GGA-PBE predicts that Cu3AgIn4S8 in C2 (remark: doubtful: it includes the strain energy of another functional's geometry) has an E_form of -0.44 eV/atom. optB88-vdW predicts that a (001) film of NbH (about 8 Å thick) has an electron work function of 3.81 eV. r²SCAN gives niobium titanium vanadium oxide (Nb2TiVO8) in Cm, no. 8 (remark: doubtful: it includes the strain energy of another functional's geometry) an E_form of -2.90 eV/atom. PBE+D4 predicts that the (100) surface of NaAuO2 in C2/m (6.0 Å film) has an electron affinity of 4.64 eV. GGA-PBE predicts that ordered AlAs0.5Sb0.5(11-20) in R3m, no. 160 (8.5 Å slab) has an ionization potential of 5.06 eV. GGA-PBE predicts that the (010) facet of potassium yttrium silver oxide (KY2AgO4) in C2/m, no. 12 (8.6 Å slab) has an ionization potential of 4.29 eV. PBE+D3 gives lithium strontium indium phosphide (LiSrIn3P4) in P-43m, no. 215 a cell volume per atom of 26.5 A^3/atom. PBE+D3(BJ) gives a nanosheet of tungsten telluride in Pmn2_1, no. 31 (thickness 1 layer) (remark: doubtful: the average over energy may be far from the value at the Fermi level itself, and can even change the other way) an average DOS within approximately ±0.2 eV of the Fermi level of 0.172 states/eV per atom. PET-MAD-S 1.6 (machine-learned potential) predicts that In2PSb in R3m has a modulus of rigidity (Hill average) of 23.23 GPa, a Hill-averaged Young's modulus of 60.58 GPa, an elastic stiffness c11 of 84.71 GPa, an elastic stiffness c12 of 34.43 GPa, an elastic stiffness c13 of 31.94 GPa and an elastic stiffness c33 of 97.77 GPa. RPBE gives dhcp palladium an average DOS within approximately ±0.2 eV of the Fermi level of 2.120 states/eV per atom and a Fermi velocity averaged over the Fermi surface of 2.370 10⁵ m/s. r²SCAN predicts that the (10-10) surface of Ge3Sn in P-3m1 (14.4 Å film, hydrogen-capped) (remark: doubtful: it includes the strain energy of another functional's geometry) has a surface energy referenced to the bulk and molecular H2 of 0.304 J/m2. GGA-PBEsol gives Sb substituting for Se in Cd4S2TeSe in Pmm2 (1 in 4) a substitution energy E_sub of 2.16 eV. DFT-LDA predicts that Si2CGe in P3m1 has an average DOS within approximately ±0.4 eV of the Fermi level of 0.215 states/eV per atom. GGA-PBE predicts that C1 S1 Zr1(010) in C2/m, no. 12 (7.2 Å slab) has an E_surf of 1.22 J/m2. GGA-PBEsol predicts that the neutral Na vacancy (VNa) in hexagonal sodium bismuthide in P6_3/mmc, no. 194 (Bi-rich case, periodic cell with 24 atoms) (remark: doubtful) has a formation energy of 0.46 eV. GGA-PBEsol predicts that the (101) facet of cobalt nickel silicide (CoNiSi4) in P4/mmm, no. 123 (6.2 Å slab) has an electron work function of 5.04 eV. GGA-PBE gives Cs2 Ge1 I6 Pb1 in Pmc2_1, no. 26 a cell volume per atom of 46.8 A^3/atom. PBE+D3(BJ) predicts that the neutral S vacancy (VS) in platinum(IV) sulfide in P-3m1, no. 164 (S-rich case, periodic cell with 27 atoms) has a formation energy of 2.23 eV. DFT-LDA predicts that the (11-20) facet of cobalt platinum silicide (CoPtSi4) in R-3m, no. 166 (5.8 Å slab) has an electron work function of 5.12 eV. rVV10 predicts that neutral Sn on the Ge site (SnGe) (site 4 of 4) in Ge3 S2 Se2 Sn1 in Pm, no. 6 (supercell size: 32 atoms) has a mean outward relaxation of the nearest neighbours around the defect of 0.082 Å and a maximum atomic displacement in the host lattice of 0.114 Å. rev-vdW-DF2 gives the (010) surface of W3Ge2Si4 in Fmm2 (13.9 Å film) (remark: doubtful: it includes the strain energy of another functional's geometry) an E_surf of 2.19 J/m2. PBE0 predicts that Ca substituting for Na in NaLaTi2O6 in I-42m (1 in 4) has a calculated E_LUMO − E_HOMO of 0.000 eV. GGA-PBE predicts that the (311) surface of SrH2 in Fm-3m (10.6 Å film) has a calculated VBM–CBM gap of 1.84 eV. DFT-LDA gives ordered AlP0.75Sb0.25 in Pmm2, no. 25 an E_form of -0.46 eV/atom.